crystal	symmetry	system	functional	remark	result
Ta2NbIn2Se6	C2, monoclinic	Pb replacing Ta, substituted fraction x = 1/6	HSE06	-	DOS within ~0.4 eV of E_F 0.164 states/eV per atom
NdIrInAlGa3	Fmmm, orthorhombic	-	SevenNet-l3i5 (machine-learned potential)	not the ground state	formation energy per atom -0.55 eV atom⁻¹
trirutile Ta2VO6	-	Sn replacing vanadium, substituted fraction x = 1/4	HSE06	not the ground state; doubtful: it includes the strain energy of another functional's geometry	energy of substitution 4.91 eV
Zn2PBr	P-4m2	neutral P-on-Zn antisite, 32-atom cell	PBEsol	-	net spin magnetization integrated over the cell 1 Bohr magnetons; maximum local spin moment 0.319 Bohr magnetons